| Compound | Symmetry | System | measured | Method | Remark | Effective mass of electrons [m_0] |
|---|---|---|---|---|---|---|
| AlBN2 | P-4m2, tetragonal | +2% biaxial (110) strain at constant perpendicular cell length | - | r2SCAN+D3(BJ) | - | 0.40 |
| Sr2BiNbO6 | I4/m, tetragonal | pressurized to 7.5 GPa | - | PBEsol | - | 0.58 |
| Mg2ZnO3 | C2/m | - | - | PBEsol | - | 0.29 |
| ZnGeO3 | R3c | on the lattice of ZnSnO3 | - | r²SCAN | - | 0.17 |
| NaLiC2 | Imm2 | +1% biaxial strain in the (010) plane | - | PBE | - | 0.80 |
| ordered Al0.5Ga0.5As | P-4m2, tetragonal | fixed AlGaP2 cell | - | LDA | - | 0.36 |
| WTeMo2O12 | P4 | -2.25% biaxial strain in the (100) plane | - | GLLB-SC | doubtful | 0.37 |
| ordered Ca0.5Sr0.5TiO3 | Pmm2, orthorhombic | (001) in-plane biaxial strain of -1.5% | - | PBE+U | doubtful: it relaxed to a cell whose proportions differ from the given one's by over 8% | 0.67 |
| Sr2SnPbO6 | I4/m, tetragonal | - | - | PBEsol | - | 0.26 |
| TiCl4 | P2/c, monoclinic | fixed HfCl4 cell | - | LDA | doubtful | 4.29 |
| BiPb2TaO6 | Fm-3m, cubic | - | - | PBE | - | 0.33 |
| HfZr2SiO8 | Pmmm | - | - | mBJ | - | 0.73 |
| InGaO3 | R3c, rhombohedral | - | - | GLLB-SC | - | 0.23 |
| cubic BaTiO3 | Pm-3m | +2% uniaxial strain along [001] | BaTiO3 (P4mm): electron mass 6.5 m_e (n-type) | LDA | doubtful: the differences between the cells may be largely numerical noise or rounding | 0.54 |
| Hg3AsSe4I | P63mc | at 1.5 GPa | - | RPBE | doubtful: the k-points may have missed a band edge, or a crossing of bands | 0.18 |
| Al3SbAs2O12 | C2, monoclinic | - | - | PBEsol | - | 0.93 |
| Cs2Al2SO3 | R-3m, rhombohedral | - | - | PBE | - | 0.34 |
| YAlN2 | R-3m, rhombohedral | - | - | WC | - | 0.31 |
| Al8P7As | Cm | - | - | PBE | doubtful | 0.22 |
| Pb3SnTi2O9 | Pmm2 | - | - | PBEsol | - | 0.58 |
| Sr2TiSnO6 | I4/m, tetragonal | (100) in-plane biaxial strain of -4.5% | - | GLLB-SC | doubtful | 0.88 |
| Zr3GeO8 | Immm, orthorhombic | - | - | PBE | - | 0.66 |
| Lu2GaAlO6 | C2/m | - | - | PBE+D3(BJ) | - | 0.37 |
| GaAl2P3 | I-4m2, tetragonal | (100) in-plane biaxial strain of +1% | - | PBEsol | doubtful | 0.34 |